Al3 Ni2 U1 (space group #65), substitutional scandium impurity at the uranium site (ScU), site fraction 1/6 by PBEsol -> a-axis lattice constant 5.124 Å, cell parameter along the b axis 8.874 Å, c lattice constant 3.979 Å, mean dopant–neighbour distance over the 18 closest atoms 3.148 Å, relative change in mean atomic volume -0.357 %
Ge2 O7 Sr1 Zr1 (space group #5), substitutional aluminum impurity at the germanium site (AlGe), site fraction 1/6 by HSE06 -> a-axis lattice constant 7.173 Å, cell parameter along the b axis 8.980 Å, c lattice constant 4.871 Å, mean dopant–neighbour distance over the 4 closest atoms 1.763 Å, relative change in mean atomic volume 0.592 %